{"formula": "W7Co6", "sg": "R-3m", "case": "+2.4% biaxial strain in the (10-10) plane, other dimensions held", "xc": "r2SCAN", "computed bandgap energy [eV]": 0.0}
{"formula": "Na2CO3", "sg": "P63/mmc", "case": "-1% biaxial strain in the (0001) plane", "xc": "HSE06", "computed lowest direct band-gap energy E_dir [eV]": 4.967, "energy relative to the unstrained structure [meV per atom]": 1.043, "mean in-plane stress (negative in compression) [GPa]": -1.363}